{"formula": "SiTa", "sg": "P6_3/mmc", "xc": "PBEsol", "calculated density [g/cc]": 11.13, "mean nearest-neighbour distance [angstrom]": 2.645, "lattice parameter a [angstrom]": 3.004, "c [angstrom]": 7.986, "avg. NN distance at the Ta site (6 neighbors) [angstrom]": 2.645}
{"formula": "ordered W0.75Mo0.25S1.75Se0.25", "sg": "P3m1", "xc": "PBE", "average electron effective mass [m0]": 0.61}